1. Hf$_{18}$C$_{14}$Bi$_6$NI [P31m, no. 157]: DFT-r2SCAN net magnetic moment μ 0.0 Bohr magnetons per atom
2. Er$_3$Sb$_5$O$_{12}$ [I$\bar{4}$3m, no. 217]: DFT-r2SCAN G 49 GPa, elastic modulus 121 GPa